DFT results

Crystal; Space group; System; Theory; Remark; Result; expt.
InGa5B2As8; R3m; -; DFT-PBEsol; without LO-TO splitting; maximum zone-center phonon frequency (no LO-TO splitting) 625 cm^-1; -
Ba3Ge2Mg; Pn-3m, no. 224; -; SOGGA; doubtful: it includes the strain energy of another functional's geometry; enthalpy of mixing ΔH_mix from the Fm-3m end members Mg2Ge and Ba2Ge 128.8 meV atom⁻¹; -
S2Se4Zr3; P3m1, no. 156; -; r²SCAN+D3(BJ); -; hole effective mass (harmonic mean over directions) 0.295 mₑ; -
F6NS2Sb; C2/m, no. 12; at 1 GPa; PET-OMat-S+D3(BJ) (machine-learned potential); -; frequency of the lowest Γ-point optical mode (negative values denote imaginary frequencies) 48.43 cm^-1; -
Cu3InO2; R-3m, no. 166; at 15 GPa; DFT-r2SCAN; -; V/N 13.2 Å³ per atom; -
CaLaPt; Cmcm, no. 63; -; DFT-HSE06; -; computed band gap 0.00 eV; -
BaBr4I4Sr3; Pm, no. 6; -; DFT-PBEsol; -; ΔH_f -2.16 eV per atom; -
AsNY2; P4/mmm, no. 123; -; DFT-PBEsol; -; highest Γ-point phonon frequency of the simulation cell 294.5 cm^-1; -
Pb2AlNbO6; P4/mmm; -; DD-PBE0; -; computed smallest valence-to-conduction band gap at the same k-point 1.893 eV; -
Cu2InSn4; R-3m, no. 166; -; SevenNet-0 (machine-learned potential); -; ΔH_f 0.02 eV per atom; -
ScGa2Al2N5; R3m; -1% biaxial strain in the (0001) plane; DFT-HSE06; -; computed band gap 3.86 eV; -
MnNiYZn; R3m, no. 160; -; DFT-r2SCAN; -; V/N 18.0 Å³ per atom; -
Nb2Ru; P-3m1, no. 164; at 6 GPa; DFT-HSE06; -; D(E) averaged from about 0.2 eV below to about 0.2 eV above E_F 0.315 states/eV per atom; -
Hf2PtSSe3Te2; Cm, no. 8; +3% biaxial strain in the (001) plane; DFT (LDA); -; computed smallest valence-to-conduction band gap at the same k-point 0.548 eV; -
HgTe5Zn4; I-4m2, no. 119; -; DFT-r2SCAN; -; V/N 29.9 Å³ per atom; -
BaCaGa2Zn2; P-3m1, no. 164; -; DFT-r2SCAN; -; V/N 24.2 Å³ per atom; -
GeO4Sn; Cmmm, no. 65; -; PET-OMAD-S (machine-learned potential); -; V/N 10.8 Å³ per atom; -
BaPtCdSn2; Imm2; -; DFT-PBEsol; without LO-TO splitting; maximum zone-center phonon frequency (no LO-TO splitting) 175 cm^-1; -
AsGa2N2Sb; P3m1, no. 156; -; PET-MAD-S 1.6 (machine-learned potential); -; bulk modulus 85 GPa; -
Cd2S3Zn; Imm2, no. 44; -; DFT (LDA); -; ΔH_f -0.75 eV per atom; -
Pt5V; Cmmm, no. 65; -; rev-vdW-DF2; -; "D(E) averaged from about 0.2 eV below to about 0.2 eV above E_F 1.170 states/eV per atom; near-E_F spin polarization 21.69 %; highest spin moment of any atom 0.697 Bohr magnetons"; -
In2Pd3Zn; P4/mmm, no. 123; on the lattice of Mg2Pd3Zn; DFT-r2SCAN; -; product of resistivity and electron mean free path along the c direction 11.19 10⁻¹⁶ Ω m²; -
CuIrMgSc; F-43m, no. 216; -; BEEF-vdW; -; "D(E) averaged from about 0.2 eV below to about 0.2 eV above E_F 0.575 states/eV per atom; average electron speed at the Fermi level 4.658 10⁵ m/s"; -
Fe2Se5Ta2Te; Pm, no. 6; -; HSE06+D3(BJ); not the ground state; computed band gap 0.00 eV; -
AgLiSe; F-43m, no. 216; -; DFT-r2SCAN; -; V/N 20.0 Å³ per atom; -
Mo7Ti; P4/mmm, no. 123; -3% biaxial strain in the (001) plane; EAM (force field); -; "energy difference ΔE with respect to the unstrained lattice 38.95 meV atom⁻¹; mean in-plane normal stress in the tension-positive convention -13.10 GPa"; -
Zr3Pt; Pm-3n; -; HSE03; -; "G_H 26.56 GPa; Hill-averaged Young's modulus 74.89 GPa; elastic constant C11 223.2 GPa; elastic constant C12 96.37 GPa; elastic constant C44 13.47 GPa; ν_H 0.410"; -
stannite Cu2GeHgS4; -; -2.25% uniaxial strain along [110]; PBE0; -; computed band gap 1.92 eV; unstrained Cu2GeHgS4 (high-temperature orthorhombic, Pmn21): band gap 1.6 eV
BeZn4STe4; I-4; -; DFT-r2SCAN; -; computed smallest valence-to-conduction band gap at the same k-point 2.271 eV; -
GaO3Pb; P-31m, no. 162; -; DFT-PBEsol; -; V/N 15.9 Å³ per atom; -
CuInSn; F-43m, no. 216; -; DFT-PBEsol; -; "frequency of the lowest Γ-point optical mode (negative values denote imaginary frequencies) 120.6 cm^-1; λ_e-ph 0.415; electronic MFP λ_e (T = 300 K) 13.39 nm"; -
AuInNi2Sn2; P-4m2, no. 115; on the lattice of Cu2InAuSn2; PBEsol+DMFT; -; computed band gap 0.00 eV; -